Y2NiSi (Amm2) by r²SCAN => plasma frequency 2.35 eV, vF,rms 2.49 ×10⁵ m/s, product of resistivity and mean free path 24.8 ×10⁻¹⁶ Ω m², ωp,min 1.30 eV, ħω_p (max) 2.78 eV, ρ0λ along the best axis 19.1 ×10⁻¹⁶ Ω m²
tetragonal Zr2Ti2GeSi (P4mm) by r²SCAN => plasma frequency 3.38 eV, vF,rms 3.73 ×10⁵ m/s, product of resistivity and mean free path 17.8 ×10⁻¹⁶ Ω m², ωp,min 2.33 eV, ħω_p (max) 3.80 eV, ρ0λ along the best axis 14.6 ×10⁻¹⁶ Ω m²
orthorhombic CuRhVS4 (Imma) by r²SCAN => plasma frequency 1.83 eV, vF,rms 2.33 ×10⁵ m/s, product of resistivity and mean free path 36.4 ×10⁻¹⁶ Ω m², ωp,min 1.48 eV, ħω_p (max) 2.00 eV, ρ0λ along the best axis 31.1 ×10⁻¹⁶ Ω m²
Li2CoIn8 (P4/mmm) by r²SCAN => plasma frequency 4.66 eV, vF,rms 7.19 ×10⁵ m/s, product of resistivity and mean free path 17.2 ×10⁻¹⁶ Ω m², ωp,min 3.67 eV, ħω_p (max) 5.08 eV, ρ0λ along the best axis 14.6 ×10⁻¹⁶ Ω m²
hexagonal CuTaS2 (P6_3/mmc) by r²SCAN => plasma frequency 0.38 eV, vF,rms 2.01 ×10⁵ m/s, product of resistivity and mean free path 752 ×10⁻¹⁶ Ω m², ωp,min 0.35 eV, ħω_p (max) 0.39 eV, ρ0λ along the best axis 666 ×10⁻¹⁶ Ω m²
trigonal Mo3Fe8Ru (P3m1) by r²SCAN => plasma frequency 2.61 eV, vF,rms 1.85 ×10⁵ m/s, product of resistivity and mean free path 14.9 ×10⁻¹⁶ Ω m², ωp,min 2.13 eV, ħω_p (max) 2.82 eV, ρ0λ along the best axis 13.1 ×10⁻¹⁶ Ω m²
monoclinic Ca3AuZn (C2/m) by r²SCAN => plasma frequency 3.35 eV, vF,rms 4.27 ×10⁵ m/s, product of resistivity and mean free path 20.4 ×10⁻¹⁶ Ω m², ωp,min 3.17 eV, ħω_p (max) 3.57 eV, ρ0λ along the best axis 18.7 ×10⁻¹⁶ Ω m²
trigonal AuSbTeO6 (P-31c) by r²SCAN => plasma frequency 1.12 eV, vF,rms 2.22 ×10⁵ m/s, product of resistivity and mean free path 129 ×10⁻¹⁶ Ω m², ωp,min 1.10 eV, ħω_p (max) 1.13 eV, ρ0λ along the best axis 118 ×10⁻¹⁶ Ω m²
tetragonal MnPd7As2Te2 (I4/mmm) by r²SCAN => plasma frequency 4.56 eV, vF,rms 6.12 ×10⁵ m/s, product of resistivity and mean free path 15.8 ×10⁻¹⁶ Ω m², ωp,min 2.73 eV, ħω_p (max) 5.23 eV, ρ0λ along the best axis 12.2 ×10⁻¹⁶ Ω m²
hexagonal CaZrAu2Ga2 (P-6m2) by r²SCAN => plasma frequency 3.75 eV, vF,rms 6.92 ×10⁵ m/s, product of resistivity and mean free path 25.4 ×10⁻¹⁶ Ω m², ωp,min 3.22 eV, ħω_p (max) 3.99 eV, ρ0λ along the best axis 25.2 ×10⁻¹⁶ Ω m²
tetragonal LaRh2Zn4 (P4_2/mnm) by r²SCAN => plasma frequency 4.69 eV, vF,rms 6.45 ×10⁵ m/s, product of resistivity and mean free path 15.1 ×10⁻¹⁶ Ω m², ωp,min 4.22 eV, ħω_p (max) 5.52 eV, ρ0λ along the best axis 11.2 ×10⁻¹⁶ Ω m²
tetragonal Ba2Ag3ZnGa4 (P-4m2) by r²SCAN => plasma frequency 4.37 eV, vF,rms 5.36 ×10⁵ m/s, product of resistivity and mean free path 15.3 ×10⁻¹⁶ Ω m², ωp,min 3.04 eV, ħω_p (max) 4.90 eV, ρ0λ along the best axis 11.8 ×10⁻¹⁶ Ω m²
monoclinic Au6Al2Ge (C2/m) by r²SCAN => plasma frequency 5.97 eV, vF,rms 9.59 ×10⁵ m/s, product of resistivity and mean free path 13.9 ×10⁻¹⁶ Ω m², ωp,min 4.61 eV, ħω_p (max) 6.74 eV, ρ0λ along the best axis 11.4 ×10⁻¹⁶ Ω m²
tetragonal CaScPt2Al (I-4m2) by r²SCAN => plasma frequency 4.12 eV, vF,rms 5.27 ×10⁵ m/s, product of resistivity and mean free path 16.1 ×10⁻¹⁶ Ω m², ωp,min 4.11 eV, ħω_p (max) 4.12 eV, ρ0λ along the best axis 16.0 ×10⁻¹⁶ Ω m²
tetragonal MoNi5Cu2 (I4/mmm) by r²SCAN => plasma frequency 3.36 eV, vF,rms 2.21 ×10⁵ m/s, product of resistivity and mean free path 11.2 ×10⁻¹⁶ Ω m², ωp,min 3.28 eV, ħω_p (max) 3.40 eV, ρ0λ along the best axis 11.0 ×10⁻¹⁶ Ω m²
monoclinic Cu3AuZn2 (C2/c) by r²SCAN => plasma frequency 7.50 eV, vF,rms 9.72 ×10⁵ m/s, product of resistivity and mean free path 8.89 ×10⁻¹⁶ Ω m², ωp,min 7.33 eV, ħω_p (max) 7.64 eV, ρ0λ along the best axis 8.42 ×10⁻¹⁶ Ω m²
orthorhombic Sc2HfPt3Ge3 (Amm2) by r²SCAN => plasma frequency 2.91 eV, vF,rms 2.95 ×10⁵ m/s, product of resistivity and mean free path 19.0 ×10⁻¹⁶ Ω m², ωp,min 2.05 eV, ħω_p (max) 3.42 eV, ρ0λ along the best axis 15.2 ×10⁻¹⁶ Ω m²
orthorhombic YRh2P (Cmcm) by r²SCAN => plasma frequency 3.55 eV, vF,rms 4.57 ×10⁵ m/s, product of resistivity and mean free path 19.4 ×10⁻¹⁶ Ω m², ωp,min 2.87 eV, ħω_p (max) 4.23 eV, ρ0λ along the best axis 14.4 ×10⁻¹⁶ Ω m²
V3Ru (Immm) by r²SCAN => plasma frequency 5.61 eV, vF,rms 5.02 ×10⁵ m/s, product of resistivity and mean free path 8.78 ×10⁻¹⁶ Ω m², ωp,min 5.38 eV, ħω_p (max) 5.77 eV, ρ0λ along the best axis 8.35 ×10⁻¹⁶ Ω m²
cubic Sr4NiSb3O12 (Im-3m) by r2SCAN+U => plasma frequency 2.43 eV, vF,rms 5.14 ×10⁵ m/s, product of resistivity and mean free path 51.3 ×10⁻¹⁶ Ω m², spin polarization P of the electric current 14 %
orthorhombic W2RhPt (Cmmm) by r²SCAN => plasma frequency 6.21 eV, vF,rms 6.11 ×10⁵ m/s, product of resistivity and mean free path 8.90 ×10⁻¹⁶ Ω m², ωp,min 5.45 eV, ħω_p (max) 7.14 eV, ρ0λ along the best axis 7.15 ×10⁻¹⁶ Ω m²
tetragonal YRuPdSi2 (I-4m2) by r²SCAN => plasma frequency 4.21 eV, vF,rms 4.82 ×10⁵ m/s, product of resistivity and mean free path 15.4 ×10⁻¹⁶ Ω m², ωp,min 3.69 eV, ħω_p (max) 5.08 eV, ρ0λ along the best axis 11.6 ×10⁻¹⁶ Ω m²
YAuIn (P-62m) by r²SCAN => plasma frequency 3.37 eV, vF,rms 5.59 ×10⁵ m/s, product of resistivity and mean free path 25.5 ×10⁻¹⁶ Ω m², ωp,min 1.73 eV, ħω_p (max) 5.29 eV, ρ0λ along the best axis 10.9 ×10⁻¹⁶ Ω m²
rhombohedral V2CSe2 (R-3m) by r2SCAN+rVV10 => plasma frequency 1.89 eV, vF,rms 3.16 ×10⁵ m/s, product of resistivity and mean free path 48.0 ×10⁻¹⁶ Ω m², ωp,min 0.74 eV, ħω_p (max) 2.26 eV, ρ0λ along the best axis 34.0 ×10⁻¹⁶ Ω m²
Ag8Zn4In (C2/m) by r²SCAN => plasma frequency 7.52 eV, vF,rms 12.2 ×10⁵ m/s, product of resistivity and mean free path 11.0 ×10⁻¹⁶ Ω m², ωp,min 7.01 eV, ħω_p (max) 7.81 eV, ρ0λ along the best axis 10.4 ×10⁻¹⁶ Ω m²
orthorhombic Zr2As2SeS (Imm2) by r²SCAN => plasma frequency 1.46 eV, vF,rms 3.30 ×10⁵ m/s, product of resistivity and mean free path 87.5 ×10⁻¹⁶ Ω m², ωp,min 0.76 eV, ħω_p (max) 2.27 eV, ρ0λ along the best axis 38.8 ×10⁻¹⁶ Ω m²
hexagonal Mg14ZnBi (P-6m2) by r²SCAN => plasma frequency 4.81 eV, vF,rms 7.34 ×10⁵ m/s, product of resistivity and mean free path 16.5 ×10⁻¹⁶ Ω m², ωp,min 4.56 eV, ħω_p (max) 5.27 eV, ρ0λ along the best axis 14.4 ×10⁻¹⁶ Ω m²
cubic V6FePd (Pm-3) by r²SCAN => plasma frequency 2.66 eV, vF,rms 2.35 ×10⁵ m/s, product of resistivity and mean free path 17.4 ×10⁻¹⁶ Ω m²
orthorhombic Mn2Pd5As (Pbam) by r²SCAN => plasma frequency 3.17 eV, vF,rms 3.79 ×10⁵ m/s, product of resistivity and mean free path 20.1 ×10⁻¹⁶ Ω m², ωp,min 2.69 eV, ħω_p (max) 3.52 eV, ρ0λ along the best axis 16.5 ×10⁻¹⁶ Ω m²
orthorhombic Fe3Ni4 (Immm) by r²SCAN => plasma frequency 6.57 eV, vF,rms 5.01 ×10⁵ m/s, product of resistivity and mean free path 7.60 ×10⁻¹⁶ Ω m², ωp,min 5.97 eV, ħω_p (max) 7.39 eV, ρ0λ along the best axis 5.18 ×10⁻¹⁶ Ω m²
cubic gadolinium phosphide (Fm-3m) by r²SCAN => plasma frequency 1.49 eV, vF,rms 5.11 ×10⁵ m/s, product of resistivity and mean free path 119 ×10⁻¹⁶ Ω m²; vs observed: plasma energy 1.53 eV (rocksalt, single crystal, 298 K, free-carrier part, interband transitions subtracted, reflectivity)
La2Pd2Al3 (C2/m) by r²SCAN => plasma frequency 3.78 eV, vF,rms 4.33 ×10⁵ m/s, product of resistivity and mean free path 16.0 ×10⁻¹⁶ Ω m², ωp,min 3.24 eV, ħω_p (max) 4.19 eV, ρ0λ along the best axis 14.1 ×10⁻¹⁶ Ω m²